First-principles data

r2SCAN+rVV10 run on pristine β-Si₃N₄(0001), surface Si atom (bonded to 3 N, and to S of the adsorbate; 0.3 Å below the adsorbate-free surface's top heavy atom) beside intact adsorbed EtSH, coverage 0.67 per nm² (remark: the surface is metastable, as it has a lower form; at best metastable, as a reacted form is lower) finished: shortest bond length Si-N = 1.62 Å, longest bond length Si-N = 1.80 Å, bond length Si-S (to the adsorbate) = 2.28 Å